pristine Cu(111), reaction HfI4 → HfI3* + I* at a full inhibitor layer of butylphosphonic acid (bound by BuPO3H2 → PC4H10O3* + ½ H2; 5.4 per nm²), lateral cell area 1.48 nm², under 10 Pa of gas by transition-state theory on r2SCAN+rVV10 (remark: not checked against measurements; a higher saddle may lie on the way; a product has no bond to the surface, and might desorb; a surface atom is drawn up, over an unknown barrier; an inhibitor lifts off the surface, over an unknown barrier; an unconfirmed saddle; includes a rearrangement of the surface; the inhibitors move aside, over an unknown barrier; with estimated vibrations) -> log10 of the backward rate constant (s⁻¹) at 250 °C 6.9
pristine Pt(111), reaction Ru(tmm)(CO)3 → C7H5O3Ru* + H* (by C-H scission; Ru(tmm)(CO)3 = tricarbonyl(trimethylenemethane)ruthenium) at a full inhibitor layer of 3-hexyne (bound by hexyne → C6H9* + ½ H2; 3.0 per nm²), lateral cell area 1.67 nm², under 10 Pa of gas by transition-state theory on r2SCAN+rVV10 (remark: not checked against measurements; an unconfirmed saddle; assumes that the H is carried off; with estimated vibrations) -> log10 of the net rate per site in s⁻¹ at 150 °C, for this reaction in the absence of competing ones -27.4, log10 of the net rate per site in s⁻¹ at 250 °C, for this reaction in the absence of competing ones -22.6, log10 of the net rate per site in s⁻¹ at 350 °C, for this reaction in the absence of competing ones -19.2